Simulation summary

CdZn2Te3 in Cm, ordered, space group Cm, 44% unlike pairs by HSE06@PBE -> computed smallest direct gap 1.548 eV